Calculated properties

1. gaseous HfCl4(NMe3), name: tetrachloro(trimethylamine)hafnium: ωB97X-D3(BJ) Hirshfeld atomic charge of Hf 0.59 e, lowest Hirshfeld (stockholder) charge at any one chlorine centre -0.22 e, most positive Hirshfeld charge on a single Cl atom -0.20 e, Hirshfeld charge on the trimethylamine ligand 0.21 e
2. zircon-type hafnium silicate, pair made of F at the O position and a vacant Hf site (F_O–Va_Hf), in its lowest form at each charge: HSE (remark: not checked against measurements) relaxation volume in charge state -3 with the Fermi level at the valence band maximum 10.3 Å^3, V_rel (q = -3, EF = CBM) -1.6 Å^3, biaxial strain coefficient of the formation energy ((001) plane, tensile strain positive) in charge state -3, Fermi energy at the valence-band maximum -123 meV/%, strain derivative of the defect formation energy for uniaxial stress along [100] (tensile strain positive), charge state -3, EF at the VBM, minimum over defect orientations -66 meV/%, max. dE_f/dε over orientations (uniaxial stress ∥ [100], tensile ε > 0, q = -3, EF = E_VBM) -51 meV/%
3. bare CuO(111), reaction Cu(hfac)2* + 2 H* (on O) → Cu vacancy holding 2 H + Cu(hfac)2(g) at a top Cu atom (originally bonded to 3 O), 1.39 nm² cell: r2SCAN+rVV10 (remark: not checked against measurements; a state may be metastable; another spin state is close in energy; crowded by its periodic images; r2SCAN+rVV10 distorts this crystal's cell) desorption energy of the volatile etch product 2.86 eV
4. amorphous InGaZnO_x (In/Ga/Zn molar ratio 5/1/6), O atom (bonded to 2 In, 1 Ga and 1 Zn; 2.84 Å from the defect) at an O vacancy holding one H (charge -1; as H on metal; the missing O was bonded to 1 In, 1 Ga and 1 Zn; nearest metals In at 1.7 Å, In at 2.0 Å, In at 2.3 Å, Zn at 2.3 Å and Zn at 3.7 Å): HSE06 on r2SCAN geometries (remark: such values missed their lab check; a learned potential made the glass; the structure isn't a minimum in HSE06; metals trap two of the electrons, and in HSE06 such forms are almost never as stable as charge +1) oxygen-17 quadrupolar coupling C_Q 3.30 MHz
5. V_O+2H complex in a-InGaZnO (In:Ga:Zn = 3:1:2), mean over sites: HISS + transition-state theory with r2SCAN prefactors (remark: a learned potential made the glass; not checked against measurements; in r2SCAN it would probably ionise first at some sites; a larger cell would probably lower r2SCAN's barrier at some sites) log10 hop frequency per second over the lowest barrier taking two H bonded to metals to one H bonded to a metal plus a hydroxyl, charge 0, 100 °C -4.2, log10 hop frequency per second over the lowest barrier taking two H bonded to metals to one H bonded to a metal plus a hydroxyl, charge 0, 250 °C 0.7, log10 hop frequency per second over the lowest barrier taking two H bonded to metals to one H bonded to a metal plus a hydroxyl, charge 0, 400 °C 3.4
6. TaSi2 (tantalum disilicide) in P6222, Pt_i migration: PBEsol on r2SCAN geometries (remark: not checked against measurements) energy barrier for migration parallel to [100] 1.67 eV, 3D migration barrier 1.99 eV, highest saddle-point energy along the Pt diffusion path relative to bulk Pt 4.45 eV
7. unsupported (001) nanosheet of 10 cation layers taken from the Pbcn polymorph of TiO2 (isostructural with α-PbO2), indexed on a 4.5 × 5.5 × 4.9 Å cell, bare: r2SCAN+rVV10 (remark: not checked against measurements) surface energy per unit area (mean of both faces) 1.55 J/m², absolute difference in E_vac between the top and bottom surfaces 0.00 eV
8. a-InGaZnO4 (low density, 4.75 g/cc), In atom (bonded to 5 O; 3.57 Å from the defect) at interstitial H (charge -1; as H on metal; nearest metals Ga at 1.7 Å, In at 2.0 Å, In at 2.4 Å, In at 3.2 Å and Ga at 3.4 Å): r²SCAN (remark: not checked against measurements; a learned potential made the glass; usually not the lowest form at this charge; without the cell's charged background, about 0.2 eV higher per unit of positive charge; with the core hole its sign may differ) initial-state ΔBE(In 1s) vs. the In mean in the defect-free film -0.26 eV, initial-state In 1s core-level shift (CLS) from the same atom's binding energy in the pristine structure -0.06 eV
9. an O vacancy in amorphous In2O3, mean over sites: DD-PBE0 + transition-state theory with r2SCAN prefactors (remark: a learned potential made the glass; not checked against measurements; only 4 of 28 sites gave a value; in r2SCAN it would probably ionise first at most sites; a larger cell would probably lower r2SCAN's barrier at most sites) log10 of the vacancy hop rate (s⁻¹), lowest-barrier hop, charge state 0, 100 °C -10.1, log10 of the vacancy hop rate (s⁻¹), lowest-barrier hop, charge state 0, 250 °C -3.4, log10 of the vacancy hop rate (s⁻¹), lowest-barrier hop, charge state 0, 400 °C 0.3
10. Pd8Al21 in I41/a: rev-vdW-DF2 (remark: not checked against measurements; counts from a falsely ferromagnetic state of an element) Gibbs free energy of formation at 200 °C (harmonic approximation) -0.546 eV/atom, Gibbs free energy of formation at 300 °C (harmonic approximation) -0.544 eV/atom, Gibbs free energy of formation at 400 °C (harmonic approximation) -0.542 eV/atom
11. NiAl (nickel monoaluminide) in Pm-3m, [1-10]-oriented step edge on the (110) face, unreconstructed, one layer high: GGA-PBEsol (remark: not checked against measurements; not resolved from the numerical error) step-step repulsion strength A (energy per length A/w² at step spacing w) 365 meV Å
12. gaseous SiI2⁻, doublet, anion of: diiodosilylene: ωB97X-D3(BJ) ZPE 0.041 eV
13. SiO2-capped Si0.75Ge0.25(001) pseudomorphically strained to silicon, O atom (bonded to 2 Si at 1.61 to 1.67 Å with an angle of 137°; 2.8 Å from the defect's centre; 0.7 Å into the amorphous SiO2 from the interface) at interstitial H (charge -1; 3.3 Å into the amorphous SiO2 from the interface) in a stack: HSE (remark: one small model of the interface; the alloy is an ordered stand-in; a bond of the stack has broken) ground-state IAO charge of O -0.90 e
14. Zn + Zr system (two neutral atoms in free space), lowest electronic state found, classical scattering by the repulsive part of the potential, by centre-of-mass energy: scalar-relativistic CCSD(T) (remark: not checked against measurements; less sure, as one determinant describes the pair poorly) momentum-transport cross section for collisions at 100 eV 4.10 Å², momentum-transport cross section for collisions at 300 eV 2.51 Å², momentum-transport cross section for collisions at 1000 eV 1.40 Å², momentum-transport cross section for collisions at 3000 eV 0.747 Å²
15. trigonal yttrium oxyfluoride, Na in an interstitial position (Na_i): HSE (remark: this charge state isn't settled) closest sodium–fluorine distance, charge state -1 2.25 Å
16. Na on Ru's site in amorphous Ru37Ta37N26, mean over sites: r²SCAN (remark: not checked against measurements; a learned potential made the glass; only 2 sites gave a value) E_sub (vs. bulk Na and bulk Ru) 2.08 eV
17. the first intermediate in the aqueous cleavage of the Si-O bond of Si(OH)F2-OSiH3 (a cluster model of SiO2) by F⁻, 3 further explicit waters, etchant at 1 mol/L, associative path; at this point: adduct: B3LYP-D4/C-PCM Si–O(leaving group) distance 1.681 Å
18. Si (silicon) in Fd-3m, in tension along [100], other stresses relaxed: r²SCAN interatomic distance for the most elongated Si–Si neighbor pair under 0% tensile strain 2.356 Å, interatomic distance for the most elongated Si–Si neighbor pair under 1% tensile strain 2.359 Å, interatomic distance for the most elongated Si–Si neighbor pair under 2.5% tensile strain 2.365 Å, interatomic distance for the most elongated Si–Si neighbor pair under 5% tensile strain 2.377 Å, interatomic distance for the most elongated Si–Si neighbor pair under 7.5% tensile strain 2.390 Å, interatomic distance for the most elongated Si–Si neighbor pair under 10% tensile strain 2.405 Å
19. N + Au system (two neutral atoms in free space), lowest electronic state found, relative to the separate atoms: scalar-relativistic ωB97M-V (remark: not checked against measurements) interatomic potential at 1.1 Å 30.77 eV, interatomic potential at 1.2 Å 17.29 eV, interatomic potential at 1.3 Å 9.056 eV, interatomic potential at 1.4 Å 4.117 eV, interatomic potential at 1.5 Å 1.241 eV, interatomic potential at 1.6 Å -0.360 eV
20. gas-phase reaction SiH3(OMe) → SiH2 + MeOH: transition-state theory on ωB97M-V//PBE0-D3(BJ) (remark: not checked against measurements) log10 k_uni (s⁻¹) in the high-pressure limit at 200 °C -21.6, log10 k_uni (s⁻¹) in the high-pressure limit at 300 °C -15.5, log10 k_uni (s⁻¹) in the high-pressure limit at 400 °C -11.1
21. rutile TiO2 with 2 Bi for Ti and 1 O vacancy in 16 formula units, lowest arrangement found, stress-free, space group Cm, the ideal rutile cell's axes a ≤ b: r2SCAN+rVV10 (remark: not checked against measurements; the rutile cell can't hold a distortion that may lower it; undoped rutile TiO2 comes out much too soft; includes local shifts around the defects) mean Ti polar displacement ⟨ua⟩ 0.026 Å, average polar shift of Ti in the b direction 0.026 Å, c component of the average Ti polar displacement 0.018 Å
22. β-Si3N4(0001) with 6.0 NH2 and 6.0 NH per nm², O atom (in C2F3O2, which has no bond to the surface; bonded to C; accepting an H bond from N; one of 2 alike) of reacted CF3COOH (split into C2F3O2 (with no bond to the surface) and H (on N)), coverage 0.67 per nm²: PBEsol ΔSCF on r2SCAN+rVV10 geometries (remark: not checked against measurements; other products may be lower) O 1s XPS chemical shift referenced to the O atom bonded to C in the free CF3COOH molecule -4.22 eV
23. a shorted capacitor of tetragonal (P4mm) BaTiO3 (001) between Fe(001) electrodes, 17 cation planes thick, ending in BaO, bcc Fe strained to fit the film, abrupt single-domain model, at the interface that the polarization points toward: r2SCAN+rVV10 (remark: not checked against measurements) interfacial separation (outermost film cations to first electrode plane) 2.47 Å, first-layer buckling of the electrode 0.52 Å, Bader charge per unit area of the electrode half nearer the interface 0.93 e/nm², mean magnetic moment in the electrode's first plane 2.96 μB, mean Bader charge on the outermost oxygen atoms of the film -1.33 e, greatest out-of-plane protrusion of the film's O atoms past its interfacial cation layer 0.20 Å
24. MeOH adsorbed on α-cristobalite SiO2(101) with 2.4 OSiMe3 and 2.4 OH per nm², coverage 0.61 per nm², intact: r2SCAN+rVV10 (remark: not checked against measurements; one of several forms of this termination) electronic adsorption energy ΔE_ads, exothermic negative -0.77 eV